Calculated properties

## SrV4O10 [P-1], Na substituting for V (site 2 of 4), 1 in 8
PBEsol results
net magnetic moment of the simulation cell (spin only): 0.000 Bohr magnetons
highest spin magnetic moment among all atomic sites: 0.618 Bohr magnetons